Relaxed structures from a DFT study of the etch step (*N)2SiF2 + HF(g) + H2O(g) → (*N)SiF3 + *NH + H2O(g) (HF breaking the Si-N back bond, with H2O as the proton's relay; once the site has reacted with 1 HF) on β-Si3N4(10-10) with 4.5 NH2 and 4.5 NH per nm²

They can include metastable forms, forms that only their symmetry keeps from distorting, and reference structures, such as a clean host or a free molecule. Many lattices were held, and may come from another functional. Learned potentials proposed many of the starting structures, and made any amorphous part.

A slab (3 F, 32 H, 53 N, 1 O and 36 Si atoms), relaxed in r2SCAN+rVV10 with the first 48 atoms held:
125
Lattice="11.5584 0 0 -1.5723 11.451 0 0 0 25" pbc="T T F"
H 10.96 0.42 6
H 8.77 2.33 6
H 6.58 4.23 6
H 4.39 6.14 6
H 2.2 8.05 6
H 0.01 9.96 6
H 4.84 0.96 7.16
H 2.65 2.87 7.16
H 0.46 4.78 7.16
H 9.83 6.69 7.16
H 7.64 8.6 7.16
H 5.45 10.5 7.16
Si 10.87 0.32 7.48
Si 8.68 2.23 7.48
Si 6.49 4.13 7.48
Si 4.31 6.04 7.48
Si 2.12 7.95 7.48
Si -0.07 9.86 7.48
N 5.23 0.48 7.96
N 9.25 0.66 7.98
N 3.04 2.39 7.96
N 7.06 2.57 7.98
N 0.86 4.29 7.96
N 4.87 4.48 7.98
N 10.23 6.2 7.96
N 2.68 6.39 7.98
N 8.04 8.11 7.96
N 0.49 8.3 7.98
N 5.85 10.02 7.96
N 9.86 10.21 7.98
N 0.35 1.51 8.18
N 9.72 3.42 8.18
N 7.54 5.33 8.18
N 5.35 7.24 8.18
N 3.16 9.15 8.18
N 0.97 11.05 8.18
Si 2 1.19 8.63
Si -0.19 3.1 8.63
Si 9.18 5 8.63
Si 6.99 6.91 8.63
Si 4.8 8.82 8.63
Si 2.61 10.73 8.63
Si 6.14 1.52 9
Si 3.95 3.42 9
Si 1.76 5.33 9
Si -0.43 7.24 9
Si 8.94 9.15 9
Si 6.75 11.06 9
N 7.254 0.603 9.943
N 5.069 2.515 9.947
N 2.883 4.416 9.949
N 0.682 6.307 9.932
N 10.039 8.225 9.934
N 7.874 10.155 9.943
N 2.108 1.256 10.365
N -0.074 3.169 10.368
N 9.301 5.088 10.363
N 7.099 6.999 10.371
N 4.911 8.915 10.368
N 2.73 10.815 10.365
Si 3.264 0.393 11.316
Si 1.055 2.26 11.333
Si 10.419 4.167 11.32
Si 8.225 6.07 11.31
Si 6.035 8.01 11.329
Si 3.888 9.936 11.322
Si 10.167 8.357 11.649
H 0.834 8.699 11.605
Si 7.421 0.759 11.662
Si 5.214 2.677 11.669
Si 3.025 4.573 11.675
Si 0.81 6.431 11.654
Si 8.011 10.304 11.67
N 9.056 0.434 12.138
N 6.848 2.328 12.125
N 2.454 6.16 12.115
N 0.236 8.002 12.051
N 9.663 9.948 12.119
N 4.664 4.252 12.171
N 4.181 1.468 12.275
N 1.965 3.365 12.288
N -0.247 5.258 12.312
N 9.121 7.165 12.313
N 7.028 9.033 12.331
N 4.843 10.981 12.273
N 0.195 1.223 12.432
N 9.531 3.153 12.402
N 7.342 5.057 12.395
N 5.11 6.998 12.391
N 3.025 8.983 12.517
N 0.859 10.846 12.496
H 7.714 8.378 12.737
Si 10.117 1.594 12.914
Si 7.895 3.481 12.853
Si 5.716 5.449 12.889
Si 3.472 7.334 12.891
Si -0.826 11.083 12.881
H 2.142 3.052 13.234
H 0.05 4.843 13.186
H 9.452 6.738 13.171
H 4.266 1.222 13.252
H 4.906 10.747 13.256
Si 1.903 9.874 13.476
H 6.654 8.578 14.237
F 2.693 10.891 14.428
N 7.68 3.257 14.548
F 1.144 8.973 14.531
N 10.124 1.525 14.623
N 5.763 5.509 14.61
N 3.295 7.04 14.57
N -1.023 10.839 14.575
H 7.184 2.441 14.875
H 2.366 6.766 14.86
H -1.313 9.918 14.872
H 10.714 0.77 14.97
H 6.273 4.742 15.037
H 4.859 5.681 15.045
H 6.414 7.208 14.962
H 9.236 1.515 15.101
O 6.638 8.166 15.123
H 8.406 3.53 15.195
H 3.648 7.752 15.212
H -0.311 11.184 15.207
H 5.472 8.803 15.731
F 4.619 9.218 16.02

A slab (3 F, 32 H, 53 N, 1 O and 36 Si atoms), relaxed in r2SCAN+rVV10 with the first 48 atoms held:
125
Lattice="11.5584 0 0 -1.5723 11.451 0 0 0 25" pbc="T T F"
H 10.96 0.42 6
H 8.77 2.33 6
H 6.58 4.23 6
H 4.39 6.14 6
H 2.2 8.05 6
H 0.01 9.96 6
H 4.84 0.96 7.16
H 2.65 2.87 7.16
H 0.46 4.78 7.16
H 9.83 6.69 7.16
H 7.64 8.6 7.16
H 5.45 10.5 7.16
Si 10.87 0.32 7.48
Si 8.68 2.23 7.48
Si 6.49 4.13 7.48
Si 4.31 6.04 7.48
Si 2.12 7.95 7.48
Si -0.07 9.86 7.48
N 5.23 0.48 7.96
N 9.25 0.66 7.98
N 3.04 2.39 7.96
N 7.06 2.57 7.98
N 0.86 4.29 7.96
N 4.87 4.48 7.98
N 10.23 6.2 7.96
N 2.68 6.39 7.98
N 8.04 8.11 7.96
N 0.49 8.3 7.98
N 5.85 10.02 7.96
N 9.86 10.21 7.98
N 0.35 1.51 8.18
N 9.72 3.42 8.18
N 7.54 5.33 8.18
N 5.35 7.24 8.18
N 3.16 9.15 8.18
N 0.97 11.05 8.18
Si 2 1.19 8.63
Si -0.19 3.1 8.63
Si 9.18 5 8.63
Si 6.99 6.91 8.63
Si 4.8 8.82 8.63
Si 2.61 10.73 8.63
Si 6.14 1.52 9
Si 3.95 3.42 9
Si 1.76 5.33 9
Si -0.43 7.24 9
Si 8.94 9.15 9
Si 6.75 11.06 9
N 7.258 0.602 9.941
N 5.083 2.515 9.935
N 2.88 4.403 9.949
N 0.696 6.317 9.949
N 10.055 8.228 9.944
N 7.862 10.134 9.944
N 4.901 8.924 10.349
N 2.081 1.259 10.376
N -0.094 3.213 10.358
N 9.269 5.107 10.366
N 7.077 7.01 10.361
N 2.687 10.838 10.374
Si 1.038 2.302 11.309
Si 10.409 4.206 11.321
Si 8.211 6.109 11.316
Si 6.022 8.012 11.321
Si 3.871 9.946 11.298
Si 3.26 0.421 11.364
Si 5.24 2.683 11.647
Si 7.392 0.759 11.66
Si 3.023 4.558 11.674
Si 0.83 6.457 11.683
Si 10.19 8.356 11.669
Si 7.974 10.275 11.659
N 9.027 0.412 12.132
N 6.876 2.348 12.125
N 4.673 4.238 12.131
N 2.481 6.138 12.144
H 0.934 8.741 12.082
N 9.645 9.96 12.101
N 0.235 8.001 12.172
N 4.207 1.502 12.274
N 1.981 3.343 12.289
N -0.211 5.248 12.3
N 9.146 7.161 12.3
N 6.959 9.067 12.296
N 4.779 11.024 12.263
N 0.087 1.3 12.367
N 9.509 3.204 12.426
N 7.324 5.111 12.43
N 5.136 6.986 12.401
N 3.071 8.915 12.406
N 0.783 11.075 12.649
Si -0.922 11.185 12.732
Si 10.027 1.618 12.855
Si 7.87 3.538 12.875
Si 5.673 5.432 12.868
Si 3.503 7.339 12.866
H 3.87 1.688 13.208
H 1.664 3.448 13.243
H -0.579 5.414 13.227
H 8.745 7.339 13.211
H 2.823 9.447 13.235
H 4.481 11.082 13.227
H 6.662 9.112 13.269
Si 1.105 11.026 14.38
F 2.756 10.979 14.354
N -0.851 11.021 14.519
N 9.939 1.399 14.58
N 7.712 3.379 14.591
N 5.338 5.359 14.557
N 3.343 7.438 14.598
H 9.323 0.643 14.859
H 2.527 7.954 14.915
H -1.223 10.157 14.9
H 0.251 0.356 14.977
H 7.109 2.652 14.953
H 5.344 4.465 15.024
H 4.929 8.244 14.996
H 9.601 2.235 15.051
H 7.588 4.229 15.12
H 5.732 6.087 15.144
H 3.412 6.554 15.086
F 2.68 0.976 15.187
O 5.857 8.557 15.177
F 1.066 9.605 15.166
H 5.764 9.13 15.944

A slab (3 F, 32 H, 53 N, 1 O and 36 Si atoms), relaxed in r2SCAN+rVV10 with the first 48 atoms held:
125
Lattice="11.5584 0 0 -1.5723 11.451 0 0 0 25" pbc="T T F"
H 10.96 0.42 6
H 8.77 2.33 6
H 6.58 4.23 6
H 4.39 6.14 6
H 2.2 8.05 6
H 0.01 9.96 6
H 4.84 0.96 7.16
H 2.65 2.87 7.16
H 0.46 4.78 7.16
H 9.83 6.69 7.16
H 7.64 8.6 7.16
H 5.45 10.5 7.16
Si 10.87 0.32 7.48
Si 8.68 2.23 7.48
Si 6.49 4.13 7.48
Si 4.31 6.04 7.48
Si 2.12 7.95 7.48
Si -0.07 9.86 7.48
N 5.23 0.48 7.96
N 9.25 0.66 7.98
N 3.04 2.39 7.96
N 7.06 2.57 7.98
N 0.86 4.29 7.96
N 4.87 4.48 7.98
N 10.23 6.2 7.96
N 2.68 6.39 7.98
N 8.04 8.11 7.96
N 0.49 8.3 7.98
N 5.85 10.02 7.96
N 9.86 10.21 7.98
N 0.35 1.51 8.18
N 9.72 3.42 8.18
N 7.54 5.33 8.18
N 5.35 7.24 8.18
N 3.16 9.15 8.18
N 0.97 11.05 8.18
Si 2 1.19 8.63
Si -0.19 3.1 8.63
Si 9.18 5 8.63
Si 6.99 6.91 8.63
Si 4.8 8.82 8.63
Si 2.61 10.73 8.63
Si 6.14 1.52 9
Si 3.95 3.42 9
Si 1.76 5.33 9
Si -0.43 7.24 9
Si 8.94 9.15 9
Si 6.75 11.06 9
N 7.258 0.607 9.944
N 5.068 2.513 9.942
N 2.884 4.416 9.936
N 0.682 6.305 9.936
N 10.041 8.23 9.938
N 7.868 10.146 9.95
N 2.136 1.286 10.373
N -0.089 3.168 10.359
N 9.293 5.09 10.363
N 7.096 6.994 10.368
N 4.911 8.899 10.367
N 2.74 10.82 10.367
Si 3.284 0.41 11.323
Si 1.062 2.286 11.322
Si 10.42 4.177 11.318
Si 8.23 6.086 11.321
Si 6.048 8.001 11.333
Si 3.9 9.935 11.314
H 0.834 8.699 11.57
Si 7.417 0.778 11.662
Si 5.224 2.69 11.661
Si 3.023 4.585 11.654
Si 0.81 6.435 11.658
Si 10.164 8.366 11.66
Si 8.024 10.302 11.674
N 0.245 8.014 12.045
N 9.048 0.431 12.145
N 6.859 2.357 12.118
N 4.666 4.271 12.103
N 2.465 6.17 12.115
N 9.68 9.971 12.134
N 4.195 1.479 12.315
N 1.973 3.385 12.267
N -0.232 5.253 12.31
N 9.134 7.171 12.304
N 6.976 9.09 12.287
N 4.799 11.027 12.277
N 0.194 1.244 12.408
N 9.548 3.158 12.409
N 7.354 5.077 12.424
N 5.148 7.003 12.44
N 3.043 8.969 12.509
N 0.877 10.836 12.484
Si 10.116 1.583 12.878
Si 7.917 3.494 12.883
Si 5.714 5.41 12.879
Si 3.496 7.327 12.886
Si -0.801 11.12 12.879
H 4.591 1.03 13.133
H 1.622 3.524 13.209
H 9.371 6.808 13.218
H 7.172 8.756 13.222
H 4.98 10.715 13.222
H -0.064 4.925 13.255
Si 1.91 9.852 13.45
H 2.859 1.924 14.151
F 2.735 10.808 14.441
F 1.115 8.969 14.507
N 10.076 1.334 14.585
N 7.833 3.192 14.576
N 5.622 5.114 14.575
N 3.308 7.026 14.57
N -0.802 11.072 14.616
H 1.867 0.987 14.935
H 2.37 6.828 14.892
H 9.136 1.429 14.96
O 2.373 1.854 14.993
H 1.415 2.849 15.022
H 6.925 3.421 14.971
F 0.689 3.571 14.953
H 4.708 5.342 14.957
H -0.517 10.201 15.047
H 9.854 11.38 14.986
H 10.667 2.009 15.068
H 8.556 3.633 15.133
H 6.321 5.603 15.124
H 3.765 7.644 15.23

A slab (3 F, 32 H, 53 N, 1 O and 36 Si atoms), relaxed in r2SCAN+rVV10 with the first 48 atoms held:
125
Lattice="11.5584 0 0 -1.5723 11.451 0 0 0 25" pbc="T T F"
H 10.96 0.42 6
H 8.77 2.33 6
H 6.58 4.23 6
H 4.39 6.14 6
H 2.2 8.05 6
H 0.01 9.96 6
H 4.84 0.96 7.16
H 2.65 2.87 7.16
H 0.46 4.78 7.16
H 9.83 6.69 7.16
H 7.64 8.6 7.16
H 5.45 10.5 7.16
Si 10.87 0.32 7.48
Si 8.68 2.23 7.48
Si 6.49 4.13 7.48
Si 4.31 6.04 7.48
Si 2.12 7.95 7.48
Si -0.07 9.86 7.48
N 5.23 0.48 7.96
N 9.25 0.66 7.98
N 3.04 2.39 7.96
N 7.06 2.57 7.98
N 0.86 4.29 7.96
N 4.87 4.48 7.98
N 10.23 6.2 7.96
N 2.68 6.39 7.98
N 8.04 8.11 7.96
N 0.49 8.3 7.98
N 5.85 10.02 7.96
N 9.86 10.21 7.98
N 0.35 1.51 8.18
N 9.72 3.42 8.18
N 7.54 5.33 8.18
N 5.35 7.24 8.18
N 3.16 9.15 8.18
N 0.97 11.05 8.18
Si 2 1.19 8.63
Si -0.19 3.1 8.63
Si 9.18 5 8.63
Si 6.99 6.91 8.63
Si 4.8 8.82 8.63
Si 2.61 10.73 8.63
Si 6.14 1.52 9
Si 3.95 3.42 9
Si 1.76 5.33 9
Si -0.43 7.24 9
Si 8.94 9.15 9
Si 6.75 11.06 9
N 7.257 0.604 9.942
N 5.07 2.51 9.945
N 2.882 4.417 9.941
N 0.684 6.309 9.933
N 10.042 8.232 9.938
N 7.87 10.143 9.947
N 2.104 1.256 10.364
N -0.071 3.183 10.364
N 9.301 5.096 10.366
N 7.099 7.004 10.369
N 4.907 8.907 10.369
N 2.735 10.823 10.365
Si 3.28 0.414 11.312
Si 1.07 2.289 11.323
Si 10.435 4.192 11.325
Si 8.24 6.099 11.323
Si 6.054 8.015 11.335
Si 3.907 9.953 11.318
H 0.849 8.713 11.569
Si 7.424 0.789 11.658
Si 5.231 2.694 11.665
Si 3.031 4.584 11.659
Si 0.819 6.445 11.654
Si 10.175 8.375 11.658
Si 8.032 10.312 11.665
N 0.259 8.028 12.042
N 9.062 0.445 12.12
N 6.874 2.371 12.114
N 4.672 4.274 12.132
N 2.478 6.182 12.097
N 9.693 9.984 12.127
N 4.189 1.492 12.271
N 1.99 3.377 12.274
N -0.215 5.264 12.317
N 9.153 7.176 12.301
N 6.994 9.098 12.276
N 4.816 11.036 12.268
N 0.202 1.26 12.427
N 9.56 3.169 12.415
N 7.36 5.092 12.426
N 5.153 7.02 12.449
N 3.052 8.994 12.528
N 0.882 10.862 12.501
Si 10.117 1.59 12.87
Si 7.928 3.509 12.881
Si 5.723 5.428 12.885
Si 3.495 7.342 12.88
Si -0.798 11.133 12.873
H 2.122 3.09 13.238
H 0.044 4.865 13.214
H 9.381 6.82 13.22
H 4.043 1.436 13.271
H 7.041 8.893 13.265
H 4.757 10.918 13.27
Si 1.921 9.885 13.46
F 1.12 9.008 14.522
F 2.738 10.838 14.466
N 10.02 1.296 14.574
N 7.842 3.228 14.58
N 5.63 5.154 14.593
N 3.275 7.019 14.563
N -0.827 11.088 14.621
H 2.33 6.774 14.832
H 9.059 1.363 14.899
H 1.619 1.003 14.999
H 6.95 3.514 14.976
H 4.717 5.427 14.953
H -0.514 10.223 15.046
H 9.797 11.339 14.961
O 2.064 1.923 15.106
H 10.549 1.988 15.102
H 8.594 3.647 15.117
F 0.369 3.729 15.122
H 6.33 5.669 15.118
H 1.057 3.03 15.163
H 3.653 7.67 15.24
H 2.676 1.862 15.846

A slab (3 F, 32 H, 53 N, 1 O and 36 Si atoms), relaxed in r2SCAN+rVV10 with the first 48 atoms held:
125
Lattice="11.5584 0 0 -1.5723 11.451 0 0 0 25" pbc="T T F"
H 10.96 0.42 6
H 8.77 2.33 6
H 6.58 4.23 6
H 4.39 6.14 6
H 2.2 8.05 6
H 0.01 9.96 6
H 4.84 0.96 7.16
H 2.65 2.87 7.16
H 0.46 4.78 7.16
H 9.83 6.69 7.16
H 7.64 8.6 7.16
H 5.45 10.5 7.16
Si 10.87 0.32 7.48
Si 8.68 2.23 7.48
Si 6.49 4.13 7.48
Si 4.31 6.04 7.48
Si 2.12 7.95 7.48
Si -0.07 9.86 7.48
N 5.23 0.48 7.96
N 9.25 0.66 7.98
N 3.04 2.39 7.96
N 7.06 2.57 7.98
N 0.86 4.29 7.96
N 4.87 4.48 7.98
N 10.23 6.2 7.96
N 2.68 6.39 7.98
N 8.04 8.11 7.96
N 0.49 8.3 7.98
N 5.85 10.02 7.96
N 9.86 10.21 7.98
N 0.35 1.51 8.18
N 9.72 3.42 8.18
N 7.54 5.33 8.18
N 5.35 7.24 8.18
N 3.16 9.15 8.18
N 0.97 11.05 8.18
Si 2 1.19 8.63
Si -0.19 3.1 8.63
Si 9.18 5 8.63
Si 6.99 6.91 8.63
Si 4.8 8.82 8.63
Si 2.61 10.73 8.63
Si 6.14 1.52 9
Si 3.95 3.42 9
Si 1.76 5.33 9
Si -0.43 7.24 9
Si 8.94 9.15 9
Si 6.75 11.06 9
N 7.257 0.608 9.943
N 5.069 2.512 9.938
N 2.877 4.411 9.933
N 0.685 6.306 9.934
N 10.041 8.232 9.939
N 7.871 10.148 9.951
N 2.129 1.274 10.373
N -0.086 3.171 10.361
N 9.291 5.091 10.367
N 7.098 6.996 10.367
N 4.911 8.898 10.368
N 2.741 10.82 10.37
Si 3.279 0.402 11.325
Si 1.059 2.281 11.32
Si 10.424 4.183 11.32
Si 8.229 6.091 11.326
Si 6.048 7.999 11.336
Si 3.897 9.928 11.318
H 0.839 8.709 11.548
Si 3.022 4.583 11.648
Si 7.419 0.78 11.658
Si 5.222 2.688 11.656
Si 0.824 6.445 11.656
Si 10.171 8.373 11.662
Si 8.029 10.303 11.674
N 0.256 8.024 12.03
N 9.048 0.435 12.135
N 6.86 2.359 12.118
N 4.662 4.262 12.087
N 2.477 6.166 12.109
N 9.684 9.977 12.148
N 4.209 1.463 12.336
N 1.984 3.371 12.253
N -0.224 5.263 12.304
N 9.139 7.176 12.3
N 6.973 9.097 12.287
N 4.795 11.031 12.281
N 0.192 1.251 12.417
N 9.55 3.165 12.417
N 7.345 5.088 12.435
N 5.151 7.001 12.443
N 3.044 8.965 12.511
N 0.878 10.835 12.489
Si 10.112 1.584 12.871
Si 7.913 3.503 12.887
Si 5.692 5.405 12.874
Si 3.489 7.327 12.905
Si -0.795 11.129 12.898
H 4.773 0.901 12.973
H -0.01 4.928 13.235
H 9.326 6.855 13.24
H 7.148 8.788 13.234
H 5.008 10.69 13.209
H 1.901 3.304 13.258
Si 1.896 9.827 13.46
H 3.206 1.708 14.011
F 2.745 10.762 14.449
N 5.515 5.034 14.547
F 1.032 9.002 14.501
N 10.034 1.309 14.576
N 7.834 3.212 14.585
N 3.197 7.136 14.565
N -0.782 11.131 14.633
H 4.567 4.819 14.838
H 2.041 1.113 14.899
H 9.097 1.47 14.939
O 2.745 1.811 14.874
H 2.768 6.296 14.926
H 6.931 3.495 14.96
H 9.863 11.376 15.014
H 10.67 1.89 15.115
H 2.557 3.18 15.133
H 8.558 3.678 15.122
H -0.429 10.295 15.081
F 2.474 4.186 15.178
H 5.919 5.681 15.213
H 3.673 7.661 15.282

A slab (3 F, 32 H, 53 N, 1 O and 36 Si atoms), relaxed in r2SCAN+rVV10 with the first 48 atoms held:
125
Lattice="11.5584 0 0 -1.5723 11.451 0 0 0 25" pbc="T T F"
H 10.96 0.42 6
H 8.77 2.33 6
H 6.58 4.23 6
H 4.39 6.14 6
H 2.2 8.05 6
H 0.01 9.96 6
H 4.84 0.96 7.16
H 2.65 2.87 7.16
H 0.46 4.78 7.16
H 9.83 6.69 7.16
H 7.64 8.6 7.16
H 5.45 10.5 7.16
Si 10.87 0.32 7.48
Si 8.68 2.23 7.48
Si 6.49 4.13 7.48
Si 4.31 6.04 7.48
Si 2.12 7.95 7.48
Si -0.07 9.86 7.48
N 5.23 0.48 7.96
N 9.25 0.66 7.98
N 3.04 2.39 7.96
N 7.06 2.57 7.98
N 0.86 4.29 7.96
N 4.87 4.48 7.98
N 10.23 6.2 7.96
N 2.68 6.39 7.98
N 8.04 8.11 7.96
N 0.49 8.3 7.98
N 5.85 10.02 7.96
N 9.86 10.21 7.98
N 0.35 1.51 8.18
N 9.72 3.42 8.18
N 7.54 5.33 8.18
N 5.35 7.24 8.18
N 3.16 9.15 8.18
N 0.97 11.05 8.18
Si 2 1.19 8.63
Si -0.19 3.1 8.63
Si 9.18 5 8.63
Si 6.99 6.91 8.63
Si 4.8 8.82 8.63
Si 2.61 10.73 8.63
Si 6.14 1.52 9
Si 3.95 3.42 9
Si 1.76 5.33 9
Si -0.43 7.24 9
Si 8.94 9.15 9
Si 6.75 11.06 9
N 7.258 0.606 9.942
N 5.069 2.511 9.946
N 2.877 4.415 9.945
N 0.684 6.309 9.932
N 10.039 8.226 9.932
N 7.873 10.15 9.937
N 2.107 1.254 10.368
N -0.074 3.167 10.369
N 9.299 5.086 10.367
N 7.105 7.009 10.373
N 4.917 8.915 10.372
N 2.726 10.812 10.363
Si 3.269 0.396 11.318
Si 1.055 2.259 11.336
Si 10.42 4.165 11.325
Si 8.222 6.074 11.316
Si 6.038 8.007 11.337
Si 3.889 9.94 11.321
Si 10.166 8.354 11.646
H 0.831 8.701 11.587
Si 7.42 0.776 11.663
Si 5.223 2.678 11.669
Si 3.018 4.577 11.668
Si 0.816 6.437 11.653
Si 8.028 10.312 11.65
N 0.238 8.008 12.046
N 9.062 0.433 12.118
N 6.86 2.349 12.138
N 4.653 4.251 12.137
N 2.462 6.172 12.116
N 9.672 9.949 12.112
N 4.185 1.471 12.278
N 1.961 3.37 12.289
N -0.242 5.263 12.313
N 9.124 7.166 12.319
N 7.021 9.061 12.334
N 4.826 11.004 12.264
N 0.199 1.219 12.44
N 9.546 3.148 12.415
N 7.339 5.069 12.402
N 5.139 6.993 12.419
N 3.027 8.975 12.509
N 0.866 10.846 12.503
Si 10.117 1.583 12.918
Si 7.916 3.497 12.889
Si 5.705 5.409 12.886
Si 3.498 7.331 12.903
H 7.638 8.425 12.853
Si -0.822 11.084 12.881
H 9.503 6.703 13.138
H 2.155 3.055 13.231
H 0.078 4.834 13.173
H 4.273 1.237 13.259
H 4.793 10.879 13.269
Si 1.904 9.858 13.466
H 6.479 9.783 13.823
F 2.704 10.842 14.448
F 1.14 8.945 14.515
N 10.06 1.465 14.616
N 7.861 3.263 14.592
N 5.624 5.127 14.582
N 3.375 7.043 14.585
N -1.035 10.834 14.577
O 6.264 10.121 14.744
H 4.673 5.239 14.923
H -1.163 9.873 14.865
H 6.924 10.804 14.928
H 6.965 3.553 14.983
H 2.46 7.09 15.01
H 10.612 0.736 15.05
H 9.207 1.73 15.091
H 8.597 3.748 15.095
H 6.186 5.782 15.123
H 4.073 7.473 15.187
H -0.371 11.273 15.204
H 6.116 8.865 15.552
F 5.945 7.983 15.94

A slab (3 F, 30 H, 53 N and 36 Si atoms), relaxed in r2SCAN+rVV10 with the first 48 atoms held:
122
Lattice="11.5584 0 0 -1.5723 11.451 0 0 0 25" pbc="T T F"
H 10.96 0.42 6
H 8.77 2.33 6
H 6.58 4.23 6
H 4.39 6.14 6
H 2.2 8.05 6
H 0.01 9.96 6
H 4.84 0.96 7.16
H 2.65 2.87 7.16
H 0.46 4.78 7.16
H 9.83 6.69 7.16
H 7.64 8.6 7.16
H 5.45 10.5 7.16
Si 10.87 0.32 7.48
Si 8.68 2.23 7.48
Si 6.49 4.13 7.48
Si 4.31 6.04 7.48
Si 2.12 7.95 7.48
Si -0.07 9.86 7.48
N 5.23 0.48 7.96
N 9.25 0.66 7.98
N 3.04 2.39 7.96
N 7.06 2.57 7.98
N 0.86 4.29 7.96
N 4.87 4.48 7.98
N 10.23 6.2 7.96
N 2.68 6.39 7.98
N 8.04 8.11 7.96
N 0.49 8.3 7.98
N 5.85 10.02 7.96
N 9.86 10.21 7.98
N 0.35 1.51 8.18
N 9.72 3.42 8.18
N 7.54 5.33 8.18
N 5.35 7.24 8.18
N 3.16 9.15 8.18
N 0.97 11.05 8.18
Si 2 1.19 8.63
Si -0.19 3.1 8.63
Si 9.18 5 8.63
Si 6.99 6.91 8.63
Si 4.8 8.82 8.63
Si 2.61 10.73 8.63
Si 6.14 1.52 9
Si 3.95 3.42 9
Si 1.76 5.33 9
Si -0.43 7.24 9
Si 8.94 9.15 9
Si 6.75 11.06 9
N 7.261 0.618 9.934
N 5.069 2.513 9.941
N 2.877 4.414 9.939
N 0.688 6.32 9.943
N 7.854 10.135 9.948
N 10.05 8.235 9.95
N 2.12 1.275 10.353
N -0.068 3.17 10.364
N 9.302 5.079 10.362
N 7.118 6.994 10.357
N 4.888 8.88 10.377
N 2.742 10.788 10.377
Si 3.264 0.388 11.301
Si 1.046 2.246 11.327
Si 10.426 4.162 11.318
Si 8.237 6.075 11.313
Si 6.057 7.988 11.31
Si 3.899 9.938 11.365
Si 7.418 0.783 11.647
Si 5.216 2.645 11.662
Si 3.005 4.529 11.653
Si 0.799 6.456 11.667
Si 10.164 8.361 11.683
Si 7.987 10.287 11.672
N 9.037 0.429 12.124
N 6.856 2.352 12.129
N 4.637 4.211 12.139
N 2.463 6.136 12.099
H 0.854 8.779 12.068
N 0.217 7.989 12.174
N 9.616 9.945 12.154
N 4.193 1.441 12.284
N 1.965 3.334 12.303
N -0.22 5.24 12.297
N 9.126 7.151 12.308
N 6.943 9.073 12.299
N 4.832 11.032 12.277
N 0.156 1.229 12.415
N 9.547 3.147 12.411
N 7.353 5.048 12.395
N 5.188 6.909 12.364
N 0.754 10.909 12.389
Si 3.561 7.265 12.738
N 3.227 8.94 12.653
Si 5.723 5.349 12.845
Si 10.096 1.572 12.889
Si 7.924 3.488 12.883
Si -0.865 11.094 12.868
H 2.316 2.888 13.142
H 4.482 1.011 13.155
H 0.038 4.853 13.195
H 9.428 6.743 13.184
H 7.216 8.686 13.193
H 1.303 10.592 13.178
H 5.15 10.661 13.164
F 2.865 10.887 14.346
Si 3.152 9.261 14.387
N 3.407 7.311 14.523
N 10.059 1.385 14.605
N 7.892 3.337 14.596
N 5.55 5.207 14.566
N -0.883 10.826 14.576
H 4.959 4.449 14.883
H 2.598 6.841 14.916
H -1.359 9.996 14.899
H 10.865 0.865 14.952
H 9.222 0.967 14.993
H 7.118 2.862 15.039
H 8.768 3.037 15.013
H 4.247 6.945 14.979
H 6.429 5.15 15.07
H -0.005 10.914 15.073
F 1.771 9.026 15.199
F 4.546 9.455 15.174
